DFT results

Crystal, Space group, Case, Theory, DOS within ~0.4 eV of EF [states/eV per atom]
cubic K₂HfTaO₆, "Fm-3m, cubic", "strontium at the potassium position, on 1 of 8 sublattice sites", optB88-vdW, 0.408